Simulation summary

At the HSEsol level, HfIr2Y [P4/mmm] shows an average volume per atom of 18 A^3/atom.
According to DFT-PBEsol, AlInMgS3Se [P1] has a polycrystalline shear wave velocity of 2.247 km/s and a Debye temperature from elastic wave velocities of 257.6 K.
At the DFT (r2SCAN) level, Hg2Mg2Te5Zn [R3m] shows a formation energy of -0.6 eV/atom.
At the DFT (r2SCAN) level, AlHg2KS4 [I222] shows a direction-averaged optical dielectric constant of 4.894 and a n∞ (orientational average) of 2.212.
At the DFT (r2SCAN) level, Hf2TiRh [P4/mmm] (on the lattice of Hf2MnRh) (remark: without LO-TO splitting) shows a top zone-centre optical mode of 277 1/cm.
According to DFT (r2SCAN), Ag2BrH6IN2 [Pm] has an average distance from Br to its 4 nearest neighbors of 2.665 angstrom and an average distance from I to its 4 nearest neighbors of 2.771 angstrom.
At the BEEF-vdW level, MoNi2Ru [P4/mmm] (remark: without LO-TO splitting) shows a top zone-centre optical mode of 238 1/cm.
According to GLLB-SC, pyrochlore scandium pyrosilicate [Fd-3m] (at p = 4 GPa) has a calculated Eg of 6.9 eV.
According to PET-OMat-S (machine-learned potential), WC-type niobium mononitride (uniaxial strain ε = -3% along [11-20]) (remark: without LO-TO splitting) has a top zone-centre optical mode of 546 1/cm.
According to DFT-PBEsol, V2Pt3Zn [P4/mmm] (+1.5% uniaxial strain along [001]) has a lowest zone-center optical phonon frequency (negative if imaginary) of 63.56 1/cm.
According to HISS, Li3Tl [Fm-3m] (-0.5% biaxial strain in the (111) plane) (remark: without LO-TO splitting) has a top zone-centre optical mode of 350 1/cm.
At the DFT (LDA) level, Ag6As2O6SSe [R3] shows a direction-averaged hole mass mh (harmonic mean) of 0.767 m0.